| Crystal | System | Theory | Remark | Result |
|---|---|---|---|---|
| thermal atomic layer deposition of Ru on Ru(0001) from RuH₂(PF₃)₄ and O₂, with RuH₂(PF₃)₄ dosed first | doses: 10 Pa for 2 s then 100 Pa for 10 s, with 5 s purges | a mean-field microkinetic model on rev-vdW-DF2 (worse than guessing on published processes) | this model missed its lab check; no growth of Ru, with solid RuO2 favoured; that may be false, as this functional puts deposition too far uphill | net Ru gain per ALD cycle at a substrate temperature of 300 °C 0.051 atoms/nm²; net Ru gain per ALD cycle at a substrate temperature of 400 °C 0.033 atoms/nm² |
| GaAs(110), with one OH on each top Ga and one H on each top As | reaction O-H* + Hf(NMe2)4 → O-Hf(NMe2)3* + HNMe2 (first ligand exchange), 1.35 nm² cell | RPBE//r2SCAN+rVV10 | not checked against measurements | precursor-state adsorption energy before reaction (negative = bound) 0.85 eV; reaction energy ΔE, separated reactants → separated products -0.20 eV; reaction energy ΔE, separated reactants → adsorbed products (before desorption) 0.10 eV; desorption energy of the gaseous product -0.30 eV |